Calculated properties

| crystal | functional | remark | result |
|---|---|---|---|
| a single Cu adatom on Mo(211) | transition-state theory on PBEsol with r2SCAN+rVV10's prefactor | the same calculation in r2SCAN+rVV10 missed its lab check on barriers | rate per path of hopping in the easiest direction (25 °C) 8e+06 s⁻¹; rate per path of hopping in the easiest direction (100 °C) 1e+08 s⁻¹; rate per path of hopping in the easiest direction (250 °C) 1.8e+09 s⁻¹; rate per path of hopping in the easiest direction (400 °C) 9e+09 s⁻¹ |
| isolated O adatom on Rh(100) | transition-state theory on RPBE with r2SCAN+rVV10's prefactor | the same calculation in r2SCAN+rVV10 missed its lab check on barriers; only a scale, as the barrier is under 3 kT | rate per path of hopping in the easiest direction (25 °C) 8.3e+10 s⁻¹; rate per path of hopping in the easiest direction (100 °C) 1.6e+11 s⁻¹; rate per path of hopping in the easiest direction (250 °C) 3.5e+11 s⁻¹; rate per path of hopping in the easiest direction (400 °C) 5.2e+11 s⁻¹ |
| a single Hf adatom on Cu(110) | transition-state theory on RPBE with r2SCAN+rVV10's prefactor | the same calculation in r2SCAN+rVV10 missed its lab check on barriers; the adatom is metastable, as it's lower once it enters or rearranges the surface; the adatom is partly embedded, or the surface buckles under it; the prefactor is assumed, and may be tenfold off | rate per path of hopping in the easiest direction (25 °C) 1.4e+08 s⁻¹; rate per path of hopping in the easiest direction (100 °C) 1e+09 s⁻¹; rate per path of hopping in the easiest direction (250 °C) 9.5e+09 s⁻¹; rate per path of hopping in the easiest direction (400 °C) 3.3e+10 s⁻¹ |
| a single Pt adatom on Al(100) | transition-state theory on RPBE with r2SCAN+rVV10's prefactor | the same calculation in r2SCAN+rVV10 missed its lab check on barriers; the adatom is partly embedded, or the surface buckles under it | rate per path of hopping in the easiest direction (25 °C) 2.8e-21 s⁻¹; rate per path of hopping in the easiest direction (100 °C) 1.3e-14 s⁻¹; rate per path of hopping in the easiest direction (250 °C) 5e-07 s⁻¹; rate per path of hopping in the easiest direction (400 °C) 0.0081 s⁻¹ |
| a single Y adatom on monolayer 1T-SnS2 | transition-state theory on r2SCAN+rVV10 | this method missed its lab check on barriers; the search for paths was incomplete; may depend on the cell and k-mesh; the prefactor is assumed, and may be tenfold off | rate per path of hopping in the easiest direction (25 °C) 2.8e-05 s⁻¹; rate per path of hopping in the easiest direction (100 °C) 0.11 s⁻¹; rate per path of hopping in the easiest direction (250 °C) 1400 s⁻¹; rate per path of hopping in the easiest direction (400 °C) 290000 s⁻¹ |
| a single Au adatom on Ti(0001) under 1.5% of biaxial tension | transition-state theory on r2SCAN+rVV10 with PBEsol's prefactor | not checked against measurements | rate per path of hopping in the easiest direction (25 °C) 1.9e+10 s⁻¹; rate per path of hopping in the easiest direction (100 °C) 4.7e+10 s⁻¹ |